{"compound": "RuPtNi2Ge2", "space_group": "P4mm", "method": "rSCAN", "electronic density of states near the Fermi level (within about 0.2 eV) [states/eV per atom]": 0.796, "electron spin polarization in an energy window around EF [%]": -40.26, "maximum local spin moment [μ_B]": 0.756}